Simulation summary

regular-density glassy SiO₂ (structure created by bond switching), one CH4 molecule, most stable site in a single supercell, center 3.07 Å from the nearest unperturbed host atom, shortest guest–host distance d(H–O) = 2.56 Å, static / r2SCAN+rVV10 (remark: the glass is a bond-switching model) / net charge of the molecule from Bader analysis 0.01 e / largest bond distance within the molecule 1.092 angstrom / maximum host-atom displacement 0.10 angstrom / strain energy stored in the glass 0.02 eV